First-principles data

formula  space group  case  method  result
Ir₇Mn₄Ge₆  Im3̄m  -  r2SCAN  d ln M/d ln V 0.33; bulk modulus under hydrostatic loading 193 GPa
ScAuS₂  P2/c  -  r2SCAN  average partial charge on gold by Bader partitioning 0.20 e; average partial charge on scandium by Bader partitioning 1.88 e; average partial charge on sulfur by Bader partitioning -1.04 e
AgPd₂Rh  R3̄m  -  r2SCAN  magnetisation μ_0M 0.34 T; degree of spin polarisation at the Fermi energy -43 %
Ir₄RuCr  C2/m  recoil-free γ-ray resonance absorption by ruthenium-99  r2SCAN  Ru isomer shift δ (vs. Ru metal) -0.12 mm/s; Ru Mössbauer quadrupole coupling constant e²qQ -0.23 mm/s; zz component of the Ru electric-field-gradient tensor in its principal axis system -3.02 ×10²¹ V/m²; Ru quadrupolar asymmetry parameter η_Q 0.28